Simulation summary

LaAgSbF (P4/nmm, No. 129) ([001] axis strained uniaxially by -2%) was studied in DFT (PBEsol), where its mean atomic volume equals 20 Å^3/atom.